First-principles data

Q: What does RPBE//rev-vdW-DF2 give for the reaction Ir(MeCp)(cod)(g) + 9/2 CH3CH(CH3)OH(g) → Ir(s) + 9/2 CH3C(CH3)O(g) + 7 C2H4(g) (cod: 1,5-cyclooctadiene) (remark: this method missed its lab check, putting depositions too far uphill)?
A: The electronic energy change of the reaction, ΔE is 2.78 eV, the free energy of reaction, ΔG_r, at 200 °C and a partial pressure of 1 bar for each gas is -3.35 eV, the free energy of reaction, ΔG_r, at 300 °C and a partial pressure of 1 bar for each gas is -4.47 eV and the free energy of reaction, ΔG_r, at 400 °C and a partial pressure of 1 bar for each gas is -5.59 eV.

Task: estimate the optB88-vdW//rev-vdW-DF2 result for the reaction Mo(PhMe)2(g) + 14 H2O(g) → Mo(s) + 14 CO(g) + 22 H2(g) (remark: this method missed its lab check, putting depositions too far uphill).
Answer: electronic energy change of the reaction, ΔE 21.79 eV, free energy of reaction, ΔG_r, at 200 °C and a partial pressure of 1 bar for each gas 3.71 eV, free energy of reaction, ΔG_r, at 300 °C and a partial pressure of 1 bar for each gas 0.92 eV and free energy of reaction, ΔG_r, at 400 °C and a partial pressure of 1 bar for each gas -1.90 eV

Q: What does r2SCAN+rVV10//rev-vdW-DF2 give for the reaction 3 Mo(C6H6)2(g) + 1/3 Si3H8(g) → Mo3Si(s) + 6 C6H6(g) + 4/3 H2(g) (remark: this method missed its lab check, putting depositions too far uphill)?
A: The electronic energy change of the reaction, ΔE is -6.05 eV, the free energy of reaction, ΔG_r, at 200 °C and a partial pressure of 1 bar for each gas is -8.83 eV, the free energy of reaction, ΔG_r, at 300 °C and a partial pressure of 1 bar for each gas is -9.40 eV and the free energy of reaction, ΔG_r, at 400 °C and a partial pressure of 1 bar for each gas is -9.97 eV.

Task: estimate the rev-vdW-DF2 result for the reaction Ta((CH3)3CN)(N(CH3)2)3(g) + 3/2 [Al(N(CH3)2)3]2(g) → Al3Ta(s) + CH3C(CH2)CH3(g) + 13/2 HN(CH3)2(g) + 9/2 CH3NCH2(g) + 2 HCN(g) + 3/2 H2(g) (remark: this method missed its lab check, putting depositions too far uphill).
Answer: electronic energy change of the reaction, ΔE 14.89 eV, free energy of reaction, ΔG_r, at 200 °C and a partial pressure of 1 bar for each gas 3.81 eV, free energy of reaction, ΔG_r, at 300 °C and a partial pressure of 1 bar for each gas 1.73 eV and free energy of reaction, ΔG_r, at 400 °C and a partial pressure of 1 bar for each gas -0.34 eV

Task: estimate the rev-vdW-DF2 result for the reaction RuCl2(CO)3(g) + 1/3 Al(CH3)3(g) → Ru(s) + 1/3 AlCl3(g) + CH3Cl(g) + 3 CO(g) (remark: this method missed its lab check, putting depositions too far uphill).
Answer: electronic energy change of the reaction, ΔE 1.40 eV, free energy of reaction, ΔG_r, at 200 °C and a partial pressure of 1 bar for each gas -0.62 eV, free energy of reaction, ΔG_r, at 300 °C and a partial pressure of 1 bar for each gas -1.01 eV and free energy of reaction, ΔG_r, at 400 °C and a partial pressure of 1 bar for each gas -1.39 eV

Task: estimate the RPBE//rev-vdW-DF2 result for the reaction 1/2 [RhCl(CO)2]2(g) → Rh(s) + 2 CO(g) + Cl(g) (remark: this method missed its lab check, putting depositions too far uphill).
Answer: electronic energy change of the reaction, ΔE 3.87 eV, free energy of reaction, ΔG_r, at 200 °C and a partial pressure of 1 bar for each gas 2.19 eV, free energy of reaction, ΔG_r, at 300 °C and a partial pressure of 1 bar for each gas 1.87 eV and free energy of reaction, ΔG_r, at 400 °C and a partial pressure of 1 bar for each gas 1.55 eV

Q: What does optB88-vdW//rev-vdW-DF2 give for the reaction 2 IrSi(s) + SiH2Cl2(g) → 1/2 Ir4Si5(s) + 1/2 SiCl4(g) + H2(g) (remark: not checked against measurements)?
A: The electronic energy change of the reaction, ΔE is -0.29 eV, the free energy of reaction, ΔG_r, at 200 °C and a partial pressure of 1 bar for each gas is -0.42 eV, the free energy of reaction, ΔG_r, at 300 °C and a partial pressure of 1 bar for each gas is -0.44 eV and the free energy of reaction, ΔG_r, at 400 °C and a partial pressure of 1 bar for each gas is -0.46 eV.

Q: What does rev-vdW-DF2 give for the reaction Ti(N(CH3)2)4(g) + 3 SiH3Cl(g) → TiSi2(s) + SiHCl3(g) + 4 CH3NCH2(g) + 6 H2(g) (remark: this method missed its lab check, putting depositions too far uphill)?
A: The electronic energy change of the reaction, ΔE is 4.39 eV, the free energy of reaction, ΔG_r, at 200 °C and a partial pressure of 1 bar for each gas is -0.59 eV, the free energy of reaction, ΔG_r, at 300 °C and a partial pressure of 1 bar for each gas is -1.46 eV and the free energy of reaction, ΔG_r, at 400 °C and a partial pressure of 1 bar for each gas is -2.34 eV.

Task: estimate the optB88-vdW//rev-vdW-DF2 result for the reaction WCl6(gas) + 7 SiHCl3(gas) ⟶ WSi2(solid) + 5 SiCl4(gas) + 7 HCl(gas) (remark: this method missed its lab check, putting depositions too far uphill).
Answer: electronic energy change of the reaction, ΔE 1.94 eV, free energy of reaction, ΔG_r, at 200 °C and a partial pressure of 1 bar for each gas -0.29 eV, free energy of reaction, ΔG_r, at 300 °C and a partial pressure of 1 bar for each gas -0.72 eV and free energy of reaction, ΔG_r, at 400 °C and a partial pressure of 1 bar for each gas -1.16 eV

Task: estimate the r2SCAN+rVV10//rev-vdW-DF2 result for the reaction Nb(CH3O)5(g) + Si2H6(g) → NbSi2(s) + 5 CO(g) + 21/2 H2(g) (remark: this method missed its lab check, putting depositions too far uphill).
Answer: electronic energy change of the reaction, ΔE 10.24 eV, free energy of reaction, ΔG_r, at 200 °C and a partial pressure of 1 bar for each gas 0.24 eV, free energy of reaction, ΔG_r, at 300 °C and a partial pressure of 1 bar for each gas -1.43 eV and free energy of reaction, ΔG_r, at 400 °C and a partial pressure of 1 bar for each gas -3.12 eV

Task: estimate the optB88-vdW//rev-vdW-DF2 result for the reaction MoO2Cl2(g) + 3 SiH3CH3(g) → MoSi2(s) + SiCl2(g) + 2 CO(g) + 15/2 H2(g) + CH3(g) (remark: this method missed its lab check, putting depositions too far uphill).
Answer: electronic energy change of the reaction, ΔE 6.16 eV, free energy of reaction, ΔG_r, at 200 °C and a partial pressure of 1 bar for each gas 0.97 eV, free energy of reaction, ΔG_r, at 300 °C and a partial pressure of 1 bar for each gas 0.08 eV and free energy of reaction, ΔG_r, at 400 °C and a partial pressure of 1 bar for each gas -0.82 eV

Task: estimate the rev-vdW-DF2 result for the reaction Ru(Me-amd)2(CO)2(g) + 3 [Al(N(CH3)2)3]2(g) → RuAl6(s) + 2 CH3CHNCH3(g) + 9 HN(CH3)2(g) + 9 CH3NCH2(g) + CH2NH(g) + HCN(g) + 2 CO(g) (Me-amd: N,N'-dimethylacetamidinate) (remark: this method missed its lab check, putting depositions too far uphill).
Answer: electronic energy change of the reaction, ΔE 23.51 eV, free energy of reaction, ΔG_r, at 200 °C and a partial pressure of 1 bar for each gas 6.11 eV, free energy of reaction, ΔG_r, at 300 °C and a partial pressure of 1 bar for each gas 2.80 eV and free energy of reaction, ΔG_r, at 400 °C and a partial pressure of 1 bar for each gas -0.48 eV

Q: What does rev-vdW-DF2 give for the reaction Ni(CH2CHCH2)Cp(g) + 3 SiH2I2(g) → NiSi2(s) + CpH(g) + CH3CHCH2(g) + SiI2(g) + 4 HI(g) (remark: this method missed its lab check, putting depositions too far uphill)?
A: The electronic energy change of the reaction, ΔE is 1.50 eV, the free energy of reaction, ΔG_r, at 200 °C and a partial pressure of 1 bar for each gas is -0.49 eV, the free energy of reaction, ΔG_r, at 300 °C and a partial pressure of 1 bar for each gas is -0.88 eV and the free energy of reaction, ΔG_r, at 400 °C and a partial pressure of 1 bar for each gas is -1.28 eV.

Task: estimate the RPBE//rev-vdW-DF2 result for the reaction 3 Al(CH3CH(CH2)CH3)3(g) + Ti(C6H6)2(g) → Al3Ti(s) + 2 C6H6(g) + 9 CH3C(CH2)CH3(g) + 9/2 H2(g) (remark: this method missed its lab check, putting depositions too far uphill).
Answer: electronic energy change of the reaction, ΔE 2.12 eV, free energy of reaction, ΔG_r, at 200 °C and a partial pressure of 1 bar for each gas -7.09 eV, free energy of reaction, ΔG_r, at 300 °C and a partial pressure of 1 bar for each gas -8.75 eV and free energy of reaction, ΔG_r, at 400 °C and a partial pressure of 1 bar for each gas -10.40 eV

Q: What does RPBE//rev-vdW-DF2 give for the reaction Co(CO)3(NO)(g) + 3/2 Al(CH3)2Cl(g) → CoAl(s) + 1/2 AlCl3(g) + HCN(g) + 4 CO(g) + 2 H2(g) + CH4(g) (remark: this method missed its lab check, putting depositions too far uphill)?
A: The electronic energy change of the reaction, ΔE is 2.41 eV, the free energy of reaction, ΔG_r, at 200 °C and a partial pressure of 1 bar for each gas is -1.60 eV, the free energy of reaction, ΔG_r, at 300 °C and a partial pressure of 1 bar for each gas is -2.32 eV and the free energy of reaction, ΔG_r, at 400 °C and a partial pressure of 1 bar for each gas is -3.02 eV.

Q: What does r2SCAN+rVV10//rev-vdW-DF2 give for the reaction 3 Al(CH3CH(CH2)CH3)3(g) + RhF6(g) → RhAl(s) + 2 AlF3(g) + 9 CH3C(CH2)CH3(g) + 9/2 H2(g) (remark: this method missed its lab check, putting depositions too far uphill)?
A: The electronic energy change of the reaction, ΔE is -10.19 eV, the free energy of reaction, ΔG_r, at 200 °C and a partial pressure of 1 bar for each gas is -19.67 eV, the free energy of reaction, ΔG_r, at 300 °C and a partial pressure of 1 bar for each gas is -21.37 eV and the free energy of reaction, ΔG_r, at 400 °C and a partial pressure of 1 bar for each gas is -23.06 eV.

Task: estimate the r2SCAN+rVV10//rev-vdW-DF2 result for the reaction 3 RhCp(CO)2(g) + 4/3 Si3H8(g) → Rh3Si4(s) + 3 CpH(g) + 6 CO(g) + 23/6 H2(g) (remark: this method missed its lab check, putting depositions too far uphill).
Answer: electronic energy change of the reaction, ΔE -1.75 eV, free energy of reaction, ΔG_r, at 200 °C and a partial pressure of 1 bar for each gas -6.94 eV, free energy of reaction, ΔG_r, at 300 °C and a partial pressure of 1 bar for each gas -7.95 eV and free energy of reaction, ΔG_r, at 400 °C and a partial pressure of 1 bar for each gas -8.94 eV

Task: estimate the r2SCAN+rVV10//rev-vdW-DF2 result for the reaction Cu(hfac)(vtms)(g) + 3/2 [AlCl3]2(g) + 7/2 H2(g) → CuAl2(s) + Al(hfac)Cl2(g) + vtms(g) + 7 HCl(g) (hfac: hexafluoroacetylacetonate, vtms: vinyltrimethylsilane, SiC5H12) (remark: this method missed its lab check, putting depositions too far uphill).
Answer: electronic energy change of the reaction, ΔE 6.86 eV, free energy of reaction, ΔG_r, at 200 °C and a partial pressure of 1 bar for each gas 4.57 eV, free energy of reaction, ΔG_r, at 300 °C and a partial pressure of 1 bar for each gas 4.10 eV and free energy of reaction, ΔG_r, at 400 °C and a partial pressure of 1 bar for each gas 3.64 eV

Q: What does optB88-vdW//rev-vdW-DF2 give for the reaction 2 Ni(EtCp)2(g) + 3 Al(CH3)3(g) → Ni2Al3(s) + 4 cyclo[C(CHCH3)CHCHCHCH](g) + 9/2 C2H4(g) + 13/2 H2(g) (remark: this method missed its lab check, putting depositions too far uphill)?
A: The electronic energy change of the reaction, ΔE is 4.47 eV, the free energy of reaction, ΔG_r, at 200 °C and a partial pressure of 1 bar for each gas is -2.32 eV, the free energy of reaction, ΔG_r, at 300 °C and a partial pressure of 1 bar for each gas is -3.47 eV and the free energy of reaction, ΔG_r, at 400 °C and a partial pressure of 1 bar for each gas is -4.62 eV.

Task: estimate the rev-vdW-DF2 result for the reaction 2 Ru(acac)2(CO)2(g) + 8 H2(g) + 3 SiH4(g) → Ru2Si3(s) + 10 C2H4(g) + 4 CO(g) + 8 H2O(g) (acac: acetylacetonate) (remark: this method missed its lab check, putting depositions too far uphill).
Answer: electronic energy change of the reaction, ΔE 2.13 eV, free energy of reaction, ΔG_r, at 200 °C and a partial pressure of 1 bar for each gas -4.32 eV, free energy of reaction, ΔG_r, at 300 °C and a partial pressure of 1 bar for each gas -5.91 eV and free energy of reaction, ΔG_r, at 400 °C and a partial pressure of 1 bar for each gas -7.45 eV

Q: What does r2SCAN+rVV10//rev-vdW-DF2 give for the reaction TiBr4(g) + 11/6 (CH3)2NNH2(g) → TiN(s) + 11/6 CH3NCH2(g) + 1/6 N2(g) + 4 HBr(g) + 1/2 NH3(g) (remark: this method missed its lab check, putting depositions too far uphill)?
A: The electronic energy change of the reaction, ΔE is 1.95 eV, the free energy of reaction, ΔG_r, at 200 °C and a partial pressure of 1 bar for each gas is -1.13 eV, the free energy of reaction, ΔG_r, at 300 °C and a partial pressure of 1 bar for each gas is -1.64 eV and the free energy of reaction, ΔG_r, at 400 °C and a partial pressure of 1 bar for each gas is -2.15 eV.

Q: What does r2SCAN+rVV10//rev-vdW-DF2 give for the reaction Ru(acac)2(CO)2(g) + 3/2 [Al(N(CH3)2)3]2(g) → RuAl(s) + 2 Al(N(CH3)2)2(acac)(g) + 5 CH3NCH2(g) + 2 CO(g) + 5/2 H2(g) (acac: acetylacetonate) (remark: this method missed its lab check, putting depositions too far uphill)?
A: The electronic energy change of the reaction, ΔE is 7.78 eV, the free energy of reaction, ΔG_r, at 200 °C and a partial pressure of 1 bar for each gas is -0.21 eV, the free energy of reaction, ΔG_r, at 300 °C and a partial pressure of 1 bar for each gas is -1.64 eV and the free energy of reaction, ΔG_r, at 400 °C and a partial pressure of 1 bar for each gas is -3.07 eV.